Computed values

| compound | space group | theory | result |
|---|---|---|---|
| NiCoFe4 | #12 | r2SCAN meta-GGA | second-order elastic constant C11 266 GPa; second-order elastic constant C12 163 GPa; second-order elastic constant C13 119 GPa; second-order elastic constant C22 224 GPa; second-order elastic constant C23 181 GPa; second-order elastic constant C33 268 GPa |
| MgSiP2 | Pna21 | r2SCAN meta-GGA | main component Vzz of the EFG tensor at Mg 0.50 ×10²¹ V/m²; EFG asymmetry parameter η at the Mg site 0.71; absolute value of eQV_zz/h at the magnesium nucleus 2.40 MHz; highest nuclear quadrupole resonance frequency of magnesium 0.666 MHz; main component Vzz of the EFG tensor at Si -0.35 ×10²¹ V/m²; EFG asymmetry parameter η at the Si site 0.79 |